First-principles data

## ScInAl2N4 [R3m], +0.5% biaxial strain in the (0001) plane
PET-OMat-S (machine-learned potential) results
energy relative to the unstrained cell: 0.766 meV/atom
mean in-plane stress, positive in tension: 2.415 GPa

## lanthanum oxytelluride [P-3m1]
DFT (LDA) results
mean electron mass: 0.68 m_e

## KSrBi [F-43m]
PET-OMat-S (machine-learned potential) results
remark: without LO-TO splitting
top optical phonon: 115 cm-1

## LaRhPt [Imma]
MACE-MPA-0 (machine-learned potential) results
bulk modulus: 137 GPa

## BaSrH3Cl [C2/m]
HISS+SOC results
calculated band gap: 3.29 eV

## ScNiAs [F-43m]
AM05 results
lowest optical phonon at the zone centre (negative if imaginary): 223.2 cm⁻¹

## NbPdGe [P63mc], on the lattice of HfPdGe
DFT-HSE06 results
calculated band gap: 0.00 eV

## CuCoZnGa [F-43m]
DFT-r2SCAN results
density of states within about 0.2 eV of the Fermi level: 0.242 states/eV per atom
mean Fermi velocity: 8.579 10⁵ m/s
spin polarisation near the Fermi level: -1.94 %
largest spin moment on one atom: 1.466 μB

## CuAt [F-43m]
PET-MAD-S 1.6 (machine-learned potential) results
remark: without LO-TO splitting
top optical phonon: 119 cm-1

## Ba2GaTe4 [P21/m]
DFT-PBEsol results
calculated band gap: 0.00 eV

## Sr2Ni2Ru2SiGe3 [C2]
rSCAN results
density of states within about 0.4 eV of the Fermi level: 0.397 states/eV per atom

## AgAlSiS4 [I-4], +1% biaxial strain in the (001) plane, other dimensions held
r2SCAN+D4 results
lowest optical phonon at the zone centre (negative if imaginary): 65.16 cm⁻¹
mean electronic relative permittivity: 4.942
long-wavelength refractive index (mean over directions): 2.223
birefringence (extraordinary less ordinary index): -0.017